Compound  Symmetry  System  Method  Remark  Result
Ge3Mo2Si5W2  Pm, #6  -  DFT (PBEsol)  -  density of states within about 0.4 eV of the Fermi level 0.169 states/eV per atom
LaLuO3  P3m1  (11-20) surface, 5.6 Å film  DFT (PBEsol)  -  ionization energy 4.00 eV
SnGe2Si3N8  Pm  C substituting for N (site 2 of 8), 12.5% C  DFT (r2SCAN)  doubtful  net spin moment of the cell 0.250 μB; largest spin moment on one atom 0.094 μB
AlAsGa2P2  Imm2, #44  -  DFT (PBEsol)  -  shear modulus (Hill average) 47.41 GPa; Young's modulus (Hill average) 118.8 GPa